{"formula": "orthorhombic CoPTe", "sg": "No. 29", "xc": "MACE-MPA-0 (machine-learned potential)", "average volume per atom [Å³ per atom]": 17}
{"formula": "delafossite AgO2Sc", "sg": "No. 166", "xc": "DFT-PBEsol", "average volume per atom [Å³ per atom]": 14}